Simulation summary

[r²SCAN+rVV10] α-cristobalite SiO2(101) with 4.9 single silanols per nm², band of the Mo-Cl stretch of Cl bonded to Mo (mixed with the skeletal bend at Mo bonded to three Cl and two O; one mode per cell) at the reacting site after the step O-MoCl4* + H2O → O-MoCl3(OH)* + HCl (earlier: MoCl5 binds at O-H and loses Cl as HCl), 1.6 nm² cell (remark: the product may have lower forms; less sure, as it couples to atoms that were held): relative contribution of the named vibration to the band = 63 %
[r²SCAN+rVV10] hydroxylated m-HfO2(-111) surface (OH coverage: 2.3 nm⁻² terminal, 2.3 nm⁻² bridging), band of the Hf-O stretch of OH bonded to two Hf (mixed with the skeletal bend at Hf bonded to two Cl and four O; one mode per cell) at the reacting site after the step O-HfCl3* + H2O → O-HfCl2(OH)* + HCl (earlier: HfCl4 binds at O-H and loses Cl as HCl), cell area 1.3 nm² (remark: the product may have lower forms; less sure, as it couples to atoms that were held): relative contribution of the named vibration to the band = 44 %
[r²SCAN+rVV10] pristine Si(001)(2×1), band of the umbrella of SiH3 bonded to Si (mixed with the wag of SiH2 bonded to C and Si; one mode per cell) at the reacting site after the step Si2H6(g) → Si2H5* + H* (at the two atoms of one dimer (bare Si and bare C)), cell area 2.4 nm² (remark: the product may have lower forms): relative contribution of the named vibration to the band = 57 %
[r²SCAN+rVV10] adsorbate-free Co(0001), band of the twist of CH2 bonded to C and S (mixed with the rock of CH3 bonded to C; the lower in wavenumber of 2 such; one mode per cell) at the reacting site after the step EtSH → SEt* + H* (EtSH dissociates at a bond to H), cell area 0.8 nm² (remark: the product may have lower forms): relative contribution of the named vibration to the band = 49 %
[r²SCAN+rVV10] hydroxylated alpha-Al2O3 (0001) carrying 15.3 × 10¹⁴ bridging OH/cm², band of the bend of CH bonded to two C (mixed with the bend of CH bonded to two C and Hf; the 7th highest in wavenumber of 7 such; 2 modes per cell) at the reacting site after the step O-H* + Hf(MeCp)2Me(OMe) → O-Hf(MeCp)2(OMe)* + CH4, cell area 1.4 nm² (remark: the product may have lower forms): relative contribution of the named vibration to the band = 26 %
[r²SCAN+rVV10] adsorbate-free Ru(0001), band of the skeletal bend at C bonded to two C and N (mixed with the skeletal bend at CH bonded to two C and Ru; the 3rd highest in wavenumber of 3 such; one mode per cell) at the reacting site after the step aniline → NHPh* + H* (aniline dissociates at a bond to H), cell area 1.0 nm² (remark: the product may have lower forms): relative contribution of the named vibration to the band = 44 %
[r²SCAN+rVV10] β-phase Si3N4 (0001) surface with areal densities of 6.0 NH2/nm² and 6.0 NH/nm², band of the rock of CH3 bonded to C (the higher in wavenumber of 2 such; 2 modes per cell) at the reacting site after the step N-H* + Hf(MeCp)2Me(OMe) → N-Hf(MeCp)2(OMe)* + CH4, cell area 1.5 nm² (remark: the product may have lower forms): relative contribution of the named vibration to the band = 77 %
[r²SCAN+rVV10] GaN(0001), with NH2 on three in four of the top Ga atoms and NH3 on the rest, band of the wag of NH2 bonded to Ga (mixed with the torsion of NH3 bonded to Ga; torsion of NH2 bonded to Ga; the 3rd highest in wavenumber of 3 such; 2 modes per cell), 1.0 nm² cell (remark: the slab has an unscreened polarization field): relative contribution of the named vibration to the band = 38 %
[r²SCAN+rVV10] 2×1-reconstructed (100) face of germanium with one hydrogen atom chemisorbed on every dimer atom, band of the rock of CH3 bonded to N (the highest in wavenumber of 3 such; one mode per cell) at the reacting site after the step Ge-H* + SiMe3(NMe2) → Ge-NMe2* + SiHMe3, cell area 1.3 nm² (remark: the product may have lower forms): relative contribution of the named vibration to the band = 72 %
[r²SCAN+rVV10] hydroxylated m-ZrO2(-111) with 2.3 terminal OH, 2.3 bridging OH and 2.3 adsorbed H2O per nm², band of the bend of OH bonded to Zr (3 modes per cell), cell area 1.3 nm²: relative contribution of the named vibration to the band = 72 %
[r²SCAN+rVV10] AlN(10-10), with one OH on each top Al and one H on each top N, band of the torsion of OH bonded to Al (6 modes per cell), 0.9 nm² cell (remark: less sure, as it couples to atoms that were held): relative contribution of the named vibration to the band = 77 %